Simulation summary

HSE06 gives NbTaN<sub>2</sub> (Pc) (remark: doubtful: it includes the strain energy of another functional's geometry) a ΔE<sub>mix</sub> vs. I41md NbN and I41md TaN of -3.687 meV per atom.
LDA (VWN) gives Nb<sub>3</sub>TaN<sub>4</sub> (C2) (remark: doubtful: it includes the strain energy of another functional's geometry) a ΔE<sub>mix</sub> vs. I41md NbN and I41md TaN of -2.365 meV per atom.